Computed values

Within r2SCAN+rVV10, rhombohedral RbNaLiBi [R3m] is found to have a hull distance of 56 meV/atom, a cohesive energy of 2.03 eV atom⁻¹, a density of 3.67 g cm⁻³ and a formation energy per atom including spin-orbit coupling of -0.489 eV atom⁻¹.

Within r2SCAN+rVV10, monoclinic Rb3Ba2NpTe6 [C2/m] is found to have an average Rb Bader charge of 0.78 e, an average Ba Bader charge of 1.40 e, an average Np Bader charge of 1.70 e and an average Te Bader charge of -1.14 e.

tetragonal Ti12CuAl3 [P4/mmm] was studied in DFT (r2SCAN), where its magnetic moment equals 0.00 Bohr magnetons per atom.

cubic AuCr2Se4 [Fd-3m] was studied in DFT (r2SCAN), where its G equals 18.5 GPa, its modulus of elasticity equals 51.6 GPa, its Poisson's ratio equals 0.39, its density equals 6.82 g cm⁻³, its incompressibility K equals 79.7 GPa and its A^U equals 0.33.

rhombohedral Na4CeNp3S8 [R-3m] was studied in DFT (r2SCAN), where its number of 5d electrons per cerium atom in filled states equals 1.8, its number of 4f electrons per cerium atom in filled states equals 1.2, its occupied Ce 4f band center relative to the valence band maximum equals -0.28 eV, its number of 6d electrons per neptunium atom in filled states equals 1.9, its number of 5f electrons per neptunium atom in filled states equals 4.2 and its occupied Np 5f band center relative to the valence band maximum equals -0.86 eV.

orthorhombic Fe3Ni4Zn [Pmmm] was studied in DFT (r2SCAN), where its Vzz(Zn) equals -0.27 ×10²¹ V/m², its asymmetry parameter η of the Zn EFG tensor equals 0.89, its magnitude of the Zn quadrupole coupling constant equals 0.800 MHz and its max. NQR freq. (Zn) equals 0.215 MHz.

Within r2SCAN+rVV10, triclinic C6H4AgN3O3 [P-1] is found to have a pressure derivative of the band gap of -61.3 meV/GPa, a calculated ∂Eg/∂(ln V) of 1.49 eV, a calculated dE_g^dir/d ln V of 1.15 eV and an incompressibility K of 24.3 GPa.

Within DFT (r2SCAN), K2SrP4O12 [I-4] is found to have an effective mass of holes in the a–b plane of 32 mₑ and a hole effective mass along the c axis of 13 mₑ.

Within DFT (r2SCAN), rhombohedral YPt3Ga3 [R-3] is found to have a reflectivity for light of wavelength 450 nm of 50 %, a reflectivity for light of wavelength 550 nm of 51 %, a reflectivity for light of wavelength 633 nm of 55 % and a reflectivity for light of wavelength 650 nm of 55 %.

Sc3Pt2Sn3 [P-62m] was studied in DFT (r2SCAN) (remark: metallic, and in good metals electrons carry most of the heat), where its B/G equals 2.15, its speed of sound (longitudinal) equals 4.31 km/s, its sound velocity vT (shear mode) equals 2.31 km/s, its average acoustic velocity equals 2.58 km/s, its Debye temperature TD equals 281 K and its minimal lattice thermal conductivity (k_min) equals 0.67 W/m·K.

trigonal RbMnPuO6 [P312] was studied in DFT (r2SCAN), where its Mn-projected spin moment magnitude from a calculation with spin-orbit coupling equals 2.42 μB, its Pu-projected spin moment magnitude from a calculation with spin-orbit coupling equals 1.16 μB and its total spin magnetic moment with spin-orbit coupling equals 3.95 μB per formula unit.

tetragonal AgCu2MnS4 [I-42m] was studied in DFT (r2SCAN), where its saturation magnetization equals 0.15 T and its spin polarization of the density of states at the Fermi level equals 97 %.

Within DFT (r2SCAN), BaEu6H2Si3B6O26 [P6mm] is found to have a conduction-band effective mass parallel to the ab plane of 22 mₑ.

Within DFT (r2SCAN), SrMg9Pd3 [C2/m] is found to have an average Bader volume of Sr of 20.9 Å3, an average Bader volume of Mg of 11.3 Å3 and an average Bader volume of Pd of 49.2 Å3.

orthorhombic Ca2AgZn [Amm2] was studied in DFT (r2SCAN), where its formation energy per atom equals -0.28 eV atom⁻¹.

Within r2SCAN+rVV10, La10Os2Br15 [P-1] is found to have a cell volume per atom of 35.5 Å³ per atom.

Y2HfZn6 [P6/mmm] was studied in DFT (r2SCAN), where its reflectivity for light of wavelength 450 nm equals 37 %, its reflectivity for light of wavelength 550 nm equals 50 %, its reflectivity for light of wavelength 633 nm equals 58 % and its reflectivity for light of wavelength 650 nm equals 59 %.

tetragonal ScNi2Au [P4/mmm] was studied in DFT (r2SCAN), where its Vzz(Sc) equals 0.55 ×10²¹ V/m², its asymmetry parameter η of the Sc EFG tensor equals 0.00, its magnitude of the Sc quadrupole coupling constant equals 2.93 MHz, its max. NQR freq. (Sc) equals 0.628 MHz, its Vzz(Ni) equals -2.41 ×10²¹ V/m² and its asymmetry parameter η of the Ni EFG tensor equals 0.69.

Antimony-121 Mössbauer spectra of cubic Lu3Au3Sb4 [I-43d] was studied in DFT (r2SCAN), where its Sb isomer shift δ (vs. InSb) equals 0.42 mm/s, its nuclear quadrupole coupling constant of antimony equals 9.49 mm/s, its Vzz(Sb) equals -21.6 ×10²¹ V/m² and its asymmetry parameter η of the Sb EFG tensor equals 0.00.

orthorhombic NaCaTaO4 [Cmcm] was studied in DFT (r2SCAN), where its cohesive energy including spin-orbit coupling equals 6.10 eV atom⁻¹.

Within r2SCAN+rVV10, monoclinic InSbS3 [C2/m] is found to have an in-plane electron effective mass of 0.40 mₑ, an electron DOS effective mass of 0.97 mₑ, a 300 K effective density of conduction-band states NC of 2.4e+19 per cm³, an energy separation to the next conduction band of 0.00 eV, an effective mass of holes of 0.88 mₑ and an intralayer hole effective mass of 0.76 mₑ.

monoclinic CsCu2TcCl8 [C2/m] was studied in r2SCAN+rVV10, where its magnetic moment equals 0.33 Bohr magnetons per atom.

Within r2SCAN+rVV10, Rb2NaAlP2 [Ibam] is found to have an average Bader volume of Rb of 29.5 Å3, an average Bader volume of Na of 9.5 Å3, an average Bader volume of Al of 6.8 Å3 and an average Bader volume of P of 41.6 Å3.

Within r2SCAN + spin-orbit coupling, BaCa4Cu2N4 [P4/ncc] is found to have a magnitude of the valence-band spin splitting of 0.00 meV, a valence-band spin-splitting coefficient α of 0.00 eV Å, a spin splitting ΔCB of 0.00 meV and a conduction band spin splitting parameter αc of 0.00 eV Å.

monoclinic SrMn3P2 [C2/m] was studied in DFT (r2SCAN), where its maximum integrated spin magnetization within an atomic sphere equals 3.54 μB.

triclinic C12H8AgF6N6P [P-1] was studied in r2SCAN+rVV10, where its nearest-neighbour C–H distance equals 1.08 Å, its shortest N–N distance equals 1.31 Å, its nearest-neighbour C–N distance equals 1.33 Å, its nearest-neighbour P–F distance equals 1.61 Å and its nearest-neighbour Ag–N distance equals 2.21 Å.

monoclinic Ba3Ge2N2 [P21/m] was studied in r2SCAN+rVV10, where its density of states at the Fermi level equals 0.20 per eV per atom.

NaCa2MnBr8 [P2/m] was studied in r2SCAN+U+rVV10 shifted to the HSE06 gap, where its index of refraction for a-polarized light (589 nm) equals 1.74, its RI at 589 nm (along c) equals 1.87 and its refractive index nb at 589 nm equals 2.03.

hexagonal Zr3RhIrIn3 [P-6] was studied in DFT (r2SCAN), where its ħω_p equals 3.47 eV, its RMS Fermi velocity equals 5.23 ×10⁵ m/s, its ρ·λ equals 22.2 ×10⁻¹⁶ Ω m², its ħω_p,min equals 2.38 eV, its plasma frequency along the direction where it is highest equals 4.98 eV and its figure of merit ρλ along the optimal transport axis equals 11.8 ×10⁻¹⁶ Ω m².

BaNiCo2F8 [P-1] was studied in r2SCAN+U, where its 24 component of the elastic stiffness tensor in Voigt notation equals 13.0 GPa, its 25 component of the elastic stiffness tensor in Voigt notation equals 0.1 GPa, its 26 component of the elastic stiffness tensor in Voigt notation equals 16.2 GPa, its 34 component of the elastic stiffness tensor in Voigt notation equals 14.4 GPa, its 35 component of the elastic stiffness tensor in Voigt notation equals -4.2 GPa and its 36 component of the elastic stiffness tensor in Voigt notation equals 8.3 GPa.

monoclinic BaLaAlS4 [P21/m] was studied in r2SCAN+rVV10 shifted to the HSE06 gap, where its refractive index nb at 589 nm equals 2.36, its n(589 nm) at 49° from the a axis equals 2.37 and its principal refractive index at 589 nm (axis inclined 31° to c) equals 2.40.

melilite-type Eu2Be2SiO7 was studied in DFT (r2SCAN), where its number of 5d electrons per europium atom in filled states equals 1.1, its occupied Eu 5d band center relative to the valence band maximum equals -2.95 eV, its number of 4f electrons per europium atom in filled states equals 6.2, its occupied Eu 4f band center relative to the valence band maximum equals -1.06 eV, its number of 3p electrons per silicon atom in filled states equals 0.9 and its occupied Si 3p band center relative to the valence band maximum equals -4.97 eV.